Computed values

* FeIr4Mg3 (P4/mmm): r2SCAN bulk modulus 177 GPa
* Ta₂MoSe₄Te₂ (P6̄m2): r²SCAN+rVV10 theoretical density 7.887 g/cm3, average nearest-neighbour interatomic distance 2.640 Å, cell length a 3.480 Å, lattice parameter c 20.65 Å, average Ta-site bond length (6 nearest neighbors) 2.603 Å
* CaPd₃Si₂ (P6/mmm): r2SCAN atomic volume 17 A^3/atom
* TaAu₆Sb (P4/mmm): HSE12s atomic volume 19 A^3/atom
* Ti₃Rh₆Fe₂Co (C2/m): r2SCAN (remark: doubtful) formation energy -0.6 eV/atom
* YAgSe₂ (C2/m): r2SCAN directionally averaged hole effective mass (harmonic mean) 0.396 m0
* Ti₂Pt₃ (Cmcm), +1.6% [001] uniaxial strain: r2SCAN distance from platinum to the furthest atom in its first coordination sphere 3.120 Å, average transverse strain -0.427 %
* Ni₄Cu₃ (I4/mmm), -0.75% isotropic strain within the (001) plane: PBEsol+DMFT computed band gap 0.0 eV
* SrCaNb₂O₆ (Pmn2₁), +1.5% [010] uniaxial strain: r2SCAN distance from strontium to the furthest atom in its first coordination sphere 2.773 Å, average transverse strain -0.486 %
* SnWS₄ (R3m): mTASK computed smallest valence-to-conduction band gap at the same k-point 1.190 eV
* KNaPH (P3m1), +1.5% [112̄0] uniaxial strain: BEEF-vdW directionally averaged hole effective mass (harmonic mean) 1.176 m0, total energy per atom referenced to zero strain 0.529 meV per atom, uniaxial stress σ (positive in tension) 0.514 GPa
* C₄Te₆ (P2₁/c): rVV10 (remark: without LO-TO splitting) maximum zone-center phonon frequency (no LO-TO splitting) 1379 cm^-1